compound; space group; system; method; remark; result; lab value
orthorhombic Sn2AgAu; Imm2; -; DFT (LDA); -; formation energy -0.13 eV/atom; -
tetragonal Ru2SnPb3O9; P4/mmm; -; DFT-PBE; -; net magnetic moment 0.25 μB/atom; -
rhombohedral NbZrC2; R-3m; -1.5% uniaxial strain along [0001]; DFT-PBE; -; "density of states at the Fermi level 0.318 states/eV per atom; mean Fermi velocity 6.675 10⁵ m/s; energy relative to the unstrained cell 3.750 meV/atom; uniaxial stress, positive in tension -6.372 GPa"; -
trigonal HgCdAsCl; P3m1; -; AM05; -; "density of states within about 0.2 eV of the Fermi level 0.164 states/eV per atom; mean Fermi velocity 3.246 10⁵ m/s"; -
orthorhombic NiMnSi; -; -; DFT-PBEsol; -; volume 11.5 Å³/atom; -
tetragonal MoCaS2Cl; I-4m2; +1.5% uniaxial strain along [100]; DFT (LDA); -; volume 22.9 Å³/atom; -
zinc-blende GeC; -; -; r2SCAN+SOC; -; energy relative to the P3m1 structure -1.42 meV/atom; -
tetragonal AlScLa2O6; P4/mmm; at 10 GPa; DFT-PBEsol; -; mean electron effective mass 0.53 m_e; -
Ta2PdS6; C2/m; -; vdW-DF-cx; -; density of states within about 0.2 eV of the Fermi level 0.144 states/eV per atom; -
monoclinic AlGa2Cu3O6; C2/m; -; DFT-PBE; doubtful; hole mass (harmonic mean over directions) 2.318 m_e; -
hexagonal BiRu3Hf3AsP; P-6; at 10 GPa; PET-OMat-S (machine-learned potential); -; volume 16.4 Å³/atom; -
orthorhombic Zn2SiO4; Pbam; -; HSE06@PBE; -; calculated smallest direct gap 4.240 eV; Zn2SiO4 (willemite, R-3): band gap 5.4 eV
hexagonal SiSn; P63mc; -; DFT-PBEsol; -; "lattice constant a 4.225 Å; lattice constant c 6.964 Å; density 4.529 g/cm³; mean distance to the nearest neighbour 2.592 Å"; -
PtSe2; -; sheet; PW91; -; ionization energy 5.77 eV; -
marcasite RuP2; -; -; hybrid DFT (HSE06); -; calculated band gap 1.20 eV; optical gap 1.0 eV (ceramic, 298 K, approximate, sintered, diffuse reflectance)
hexagonal MoSeTe; P63mc; -; rev-vdW-DF2; -; volume 22.9 Å³/atom; -
KNa2AsO4; I-42m; on the lattice of KAg2AsO4; DFT-PBEsol; -; elastic Debye temperature 357.9 K; -
ZnCdCl4; -; sheet, +2% biaxial strain in its plane; DFT (r2SCAN); -; calculated smallest direct gap 4.604 eV; -
trigonal Sn3LaSrLiO9; P3m1; -; DFT-PBE; -; mean electron effective mass 0.20 m_e; -
rhombohedral SnZnS3; R-3; -; PBE+D3(BJ); -; mean electron effective mass 0.13 m_e; -
rhombohedral ScBN2; R3; on the lattice of AlBN2; vdW-DF-cx; -; calculated band gap 0.41 eV; -
SrLaScO4; I4mm; -; DFT-PBEsol; -; "lowest optical phonon at the zone centre (negative if imaginary) -70.74 cm⁻¹; mean electronic relative permittivity 4.700; long-wavelength refractive index (mean over directions) 2.168; birefringence (extraordinary less ordinary index) 0.036"; -
spinel Ge3N4; -; -; HSE06@PBE; -; calculated band gap 3.34 eV; -
trigonal TaHfSSe3; P3m1; -; PBE+D3(BJ); -; "elastic constant C33 54.43 GPa; elastic constant C44 18.24 GPa; Poisson's ratio (Hill average) 0.203"; -
trigonal PbGa2; P-3m1; on the lattice of Al2Pb; LAK; -; "density of states within about 0.2 eV of the Fermi level 0.458 states/eV per atom; mean Fermi velocity 12.72 10⁵ m/s"; -
HfNiGe; F-43m; +2% biaxial strain in the (001) plane; DFT-PBEsol; without LO-TO splitting; highest zone-center phonon frequency 238 cm-1; -
monoclinic NiMgPd2O4; C2/m; -; DFT-PBE; -; mean distance from the Mg site to its 6 nearest neighbours 2.032 Å; -
MgSnZn2O4; Cm; +1.5% uniaxial strain along [001]; DFT (LDA); -; volume 12.0 Å³/atom; -
CuCl2; -; sheet, +1% biaxial strain in its plane; DFT-PBEsol; -; "density of states within about 0.2 eV of the Fermi level 1.010 states/eV per atom; largest spin moment on one atom 0.000 μB"; -
TiTaSi2; P-6m2; -3.6% biaxial strain in the (010) plane; DFT-PBEsol; -; "lattice constant a 2.884 Å; lattice constant c 7.968 Å; density 7.827 g/cm³; mean distance to the nearest neighbour 2.606 Å; shortest distance from Ta to its first shell of neighbours 2.650 Å; longest distance from Ta to its first shell of neighbours 3.134 Å"; -
trigonal Cr3Hf3CN5; P3m1; -; DFT-PBE; -; formation energy -0.96 eV/atom; -
cubic RuVSb; F-43m; on the lattice of NbRuSb; DFT-PBE; -; calculated smallest direct gap 0.968 eV; -